Computed values

crystal; symmetry; theory; compression modulus [GPa]
Th2Co2In; P4/mbm, no. 127; r2SCAN; 70
KInF3; P21/c; r²SCAN+rVV10; 40